DFT results

According to rev-vdW-DF2, the reaction Al(CH3CH(CH2)CH3)3* + Ni(tmeda)Cl2* → Al(CH3CH(CH2)CH3)3Cl* + Ni(tmeda)Cl* on Al-terminated NiAl(100) (tmeda: tetramethylethylenediamine) (remark: this method missed its lab check; only an estimate, as no saddle converged) has a ΔE‡ from the separately adsorbed reactants of 1.44 eV.
At the rev-vdW-DF2 level, acac* + HCOOH* → Hacac* + HCOO* on Rh(100) (Hacac: acetylacetone (enol), acac: acetylacetonate) (remark: this method missed its lab check; a lower minimum lies just before the saddle; the top lies below the separated reactants or products) shows a ΔE‡ from the separately adsorbed reactants of -0.13 eV.